Calculated properties

At the r²SCAN level, a Ga atom (neighbours O at 1.83, 1.96, 2.05 and 2.07 Å; H at 1.68 Å; nearest metal Ga at 2.94 Å; 1.68 Å from the defect) at an O vacancy holding two H (charge 0; as two H on metals; the missing O was bonded to 1 In and 2 Ga; nearest metals Ga at 2.0 Å, Ga at 2.2 Å, In at 2.3 Å, Ga at 2.8 Å and Ga at 3.5 Å) in indium gallium oxide (amorphous, 1 In per 2 Ga) (remark: such values missed their lab check; a learned potential made the glass) shows a ⁷¹Ga C_Q of 25.2 MHz and a quadrupolar asymmetry parameter ηQ of 0.58.
At the HSE06 (relaxed in HSE06) level, O at an interstitial site in amorphous In-Ga oxide (In:Ga = 1:1 at. ratio) (site whose relaxed q = 0 state is a peroxy group, bonds in Å: first O to Ga 1.90, In 2.18 and In 2.53, second O to In 2.13 and 2.43) (remark: a learned potential made the glass; not checked against measurements, and a related check on crystals missed; the RPA puts such levels lower in energy; one site in one model) shows a (0/-2) CTL below the CBM of 1.16 eV.
At the r²SCAN with HSE06 band edges level, an interstitial potassium atom in macedonite (PbTiO3) (remark: a lower state may be missing) shows an upper limit of the stable charge-state range of 1 e and a lowest stable charge state q of 0.00 e.
At the HSE06 ΔSCF on r²SCAN+rVV10 geometries level, a C atom (in C5H7O2; bonded to O and 2 C; one of 2 alike) of reacted acetylacetone (enol) (split into C5H7O2 (on Y) and H (on O)) on fluorinated (111) surface of cubic bixbyite Y2O3 with 3.1 bridging F atoms per nm² (coverage = 0.52/nm2) (remark: its lab check passed, but had no case like this; other products may be lower; less sure, as electrons probably drifted into a level that the hole pulls down) shows a BE(C 1s) relative to E_vac of the surface prior to adsorption (single-line experimental calibration) of 292.08 eV.
According to rev-vdW-DF2 with spin-orbit coupling, 6-layer WSe2 in AbA BcB AbA CaC AbA BcB stacking (sites labeled bottom to top, uppercase for anions and lowercase for cations) (remark: not checked against measurements) has a valence band edge Ev at the zone centre relative to the vacuum above the top surface of -5.070 eV, a fraction of the VBM state localized on layer 1 from the bottom of 9 %, a fraction of the VBM state localized on layer 2 from the bottom of 37 %, a fraction of the VBM state localized on layer 3 from the bottom of 32 %, a fraction of the VBM state localized on layer 4 from the bottom of 14 % and a fraction of the VBM state localized on layer 5 from the bottom of 7 %.
At the rev-vdW-DF2 level, the reaction Al(N(CH3)2)(dmap)* → Al(dmap)* + N(CH3)2* on Al/Cu-terminated θ-CuAl2(101) (dmap: 1-dimethylamino-2-propoxide) (remark: this method puts whole depositions too far uphill) shows a reaction energy with each species adsorbed separately of 0.02 eV.
According to HSE06 ΔSCF on r²SCAN geometries, an O atom (of a hydroxyl; neighbours In at 2.20 Å (which has 5 O), Zn at 2.26 Å (5 O), In at 2.40 Å (6 O); H at 1.005 Å; 1.0 Å from the defect) at interstitial H (charge +1; as a hydroxyl; nearest metals In at 2.5 Å, In at 2.6 Å, Ga at 2.6 Å, Zn at 2.7 Å and In at 2.7 Å) in In-Ga-Zn oxide (amorphous, 2:1:3 metal atomic ratio) (remark: a learned potential made the glass; without the cell's charged background, about 0.2 eV higher per unit of positive charge) has an O 1s chemical shift in binding energy, referenced to the average of all O sites in the defect-free film of 1.31 eV.
According to r²SCAN+rVV10 on rev-vdW-DF2 geometries, an ordered monolayer of the phosphonic acid C6H7O3P (R-PO(OH)2 → RPO3H* + ½ H2, R = phenyl) on bare TiC(100) (3.57 molecules per nm², 1 per cell) (remark: this kind of calculation missed its lab check; such changes were mostly too negative) has a work function change upon coating of -0.43 eV.